According to PET-OMat-S (machine-learned potential), the tin sulfide SnS3 (space group P4/nmm, No. 129) (remark: doubtful: it relaxed to a cell whose proportions differ from the given one's by over 8%) has a V/N of 25 Å³ per atom.